Simulation summary

ThCs₂Br₅I [No. 107] | PBE0 | computed electronic band gap 5.59 eV
Ag2AsOF5 [Imm2] | DFT-PBEsol | lowest zone-center optical phonon frequency (negative if imaginary) -36.10 1/cm | one-third of the trace of the high-frequency dielectric tensor 2.586 | long-wavelength index of refraction (isotropic average) 1.608